First-principles data

r²SCAN+D3(BJ) predicts that CuC6F5 (space group Cmcm) (remark: doubtful) has a hole eff. mass (directional harmonic avg.) of 1.166 mₑ. B3LYP predicts that inverse spinel magnesium orthotitanate (space group Imma) (under biaxial strain of +3% in the (001) plane) has a theoretical bandgap energy of 4.56 eV. PBEsol predicts that Pt4CoAl5 (space group P4/mmm) has a N(E) within ~0.2 eV of E_F of 0.418 states/eV per atom, a spin polarization P close to the Fermi level of 1.95 % and a max. atomic spin moment m_s of 0.537 μ_B. r²SCAN predicts that PdNiF6 (space group R-3) (ferromagnetic alignment) has a mean atomic volume of 11.6 A^3/atom. BEEF-vdW predicts that MoCrPt6 (space group P4/mmm) (remark: doubtful: it includes the strain energy of another functional's geometry) has an E_f of -0.19 eV atom⁻¹. HSE06 predicts that BeZn2Se2Te (space group P3m1) has an electron effective mass m* of 0.16 mₑ. LDA gives Co6BGa2 (space group P-62m) (opposite spins on successive (0001) layers) (remark: doubtful: it includes the strain energy of another functional's geometry) an energy difference ΔE relative to the calculation started from ferromagnetic (FM) order of 27.29 meV per Co atom. PBEsol gives Ca2ZnO3 (space group Immm) a mean atomic volume of 12.2 A^3/atom. SCAN+rVV10 gives Ca3Hf2S7 (space group I4/mmm) a hole eff. mass (directional harmonic avg.) of 0.667 mₑ. HSE06+D3 gives ZrPt2Se6 (space group C2/m) (under biaxial strain of -2.4% in the (001) plane) a lattice parameter a of 13.72 Å, a unit-cell parameter b of 3.631 Å, a c-axis length of 8.439 Å, a density ρ of 7.851 g/cm3, a mean nearest-neighbour (NN) spacing of 2.521 Å and a shortest Pt–X distance (X in the first shell) of 2.468 Å. r²SCAN gives Ta2TiWN2 (space group P2_1/m) an avg. 1NN shell distance (Ti site) of 2.180 Å. r²SCAN+D3(BJ)-ATM predicts that C7H6IN3O4S2 (space group P1) has a theoretical bandgap energy of 3.55 eV.